GFN1-xTB (tight binding) predicts that NbSi5C6 (P3m1, trigonal) has a volume of 11.7 A^3/atom. DFT-LDA predicts that δ-MoN (P63mc) (-0.8% biaxial strain in the (0001) plane) has a D(E) averaged from about 0.4 eV below to about 0.4 eV above EF of 0.389 states/eV per atom. r2SCAN meta-GGA gives a two-dimensional crystal of ordered In0.5Ga0.5S (biaxial strain ε∥ = +1.5%) (remark: doubtful) an ionization energy of 6.65 eV. RPBE predicts that TiIrO4 (Cmmm, orthorhombic) ([010]–[100] shear strain: +1.8%) has a D(E) averaged from about 0.2 eV below to about 0.2 eV above EF of 0.395 states/eV per atom. PET-MAD-S 1.6 (machine-learned potential) gives Co4GeSi3 (R3) (-1% biaxial strain in the (10-10) plane) an elastic strain energy of 2.387 meV/atom and an average in-plane stress (σxx + σyy)/2 (tensile > 0) of -3.791 GPa. r2SCAN meta-GGA predicts that ordered HgS0.5Se0.5 (P3m1, trigonal) (+1.2% (0001) biaxial strain) has a calculated band gap Eg of 0.00 eV. DFT (PBE) predicts that C11b niobium disilicide (remark: without LO-TO splitting) has an ω_max(Γ) of 328 1/cm. As measured, unstrained TiO2 (rutile, P42/mnm) has a band gap of 3.0 eV. r2SCAN meta-GGA predicts that rutile titanium dioxide (P4_2/mnm, tetragonal) (-3% (100) biaxial strain) has a calculated band gap Eg of 2.44 eV. SCAN predicts that InGa2AsBi2 (Cm, monoclinic) has a D(E) averaged from about 0.2 eV below to about 0.2 eV above EF of 0.088 states/eV per atom. DFT (PBE) gives a two-dimensional crystal of Cd2PCl (uniaxial ΔL/L0 = +2.4% along the in-plane direction orthogonal to a shortest lattice vector) a mean NN distance of 2.564 Å, a vertical distance between the top and bottom atoms of 3.802 Å, a smallest first-neighbour distance of chlorine of 2.751 Å, a distance from chlorine to the furthest atom in its first coordination sphere of 2.840 Å and a resulting in-plane strain in the transverse direction of -1.677 %. DFT (PBEsol) gives GeBiInSe4 (I-4m2, tetragonal) (under 2 GPa) (remark: doubtful) a D(E) averaged from about 0.2 eV below to about 0.2 eV above EF of 0.140 states/eV per atom. PBEsol+D3(BJ) predicts that HgZn3Se2Te2 (P3m1) (remark: without LO-TO splitting) has an ω_max(Γ) of 235 1/cm.